Calculated properties

[rMGGAC] monoclinic Mg2CdZnSe4 [Cm], +1.6% biaxial strain in the (001) plane: computed band gap = 2.9 eV
[r2SCAN+SOC] Ba2Cu3Ga [Pmm2]: computed band gap = 0.0 eV